Simulation summary

K4NpO2(SO4)2Cl in P2/c
functional: DFT (r2SCAN)
volume per atom: 17.7 Å3/atom